Simulation summary

We ran HSE06 on r²SCAN geometries on an O atom (bonded to 3 Ga; 2.70 Å from the defect) at an O vacancy (charge +2; the missing O was bonded to 2 In and 1 Zn; nearest metals In at 2.2 Å, Ga at 2.4 Å, Zn at 2.7 Å, Ga at 3.0 Å and In at 3.0 Å) in amorphous-phase InGaZnO4 (remark: such values missed their lab check; a learned potential made the glass) and found that its electric quadrupole coupling constant C_Q of the O-17 nucleus is 5.34 MHz.